Compound & Symmetry & System & Theory & Result \\
\hline
massicot (PbO) & - & - & r²SCAN+rVV10 with HSE06 band edges & p type limit above valence band 0.65 eV; n type limit below conduction band -0.04 eV \\
Rb2SnCl6 (111) surface & Fm-3m & RbCl3 termination above Sn, from the bulk band edges & r²SCAN+rVV10 & electron affinity 4.21 eV \\
Sc3C (0001) surface & R-3m & Sc termination above Sc and C & r²SCAN & work function 3.81 eV \\
Ir3B2 & Imma & (011) surface, ending in half a plane of Ir over IrB & r²SCAN & tensile surface stress averaged over directions 3.3 N/m \\